Computed values

triclinic ZnIn$_2$TeSe$_3$ (P1, no. 1), In$_{\mathrm{Zn}}$ defect
functional: r2SCAN+rVV10 with HSE06 band edges
(0/+) thermodynamic transition level above the valence band edge: 1.64 eV
(0/+) thermodynamic transition level below the conduction band edge: 0.02 eV

cubic CdZn$_7$Se$_8$ (F-43m, no. 216), Li$_{\mathrm{Cd}}$ defect
functional: r2SCAN with HSE06 band edges
(-/0) thermodynamic transition level above the valence band edge: 0.12 eV
(-/0) thermodynamic transition level below the conduction band edge: 2.09 eV